Simulation summary

Q: What does r2SCAN+rVV10 give for As$_2$CdGeK (space group P$\bar{1}$)?
A: The magnetization M is 0.00 μB/atom.

Task: estimate the r2SCAN+rVV10 result for the (102) surface of rubidium sulphide (Rb$_2$S) (space group Pnma).
Answer: surface energy 0.36 J m⁻²